When an O atom (bonded to 4 In; 3.98 Å from the defect) at an O vacancy holding one H (charge -1; as H on metal; the missing O was bonded to 2 In and 2 Zn; nearest metals In at 1.7 Å, Zn at 1.8 Å, In at 2.1 Å, Zn at 2.3 Å and Ga at 3.4 Å) in amorphous InGaZnO4 of low density (5.24 g/cm³) is calculated with r²SCAN (remark: such values missed their lab check; a learned potential made the glass; it may ionize in a larger cell; metals trap two of the electrons, and in HSE06 such forms are almost never as stable as charge +1), the NQCC C_Q for ¹⁷O is -2.33 MHz and the asymmetry η$_Q$ of the quadrupole coupling tensor is 0.73.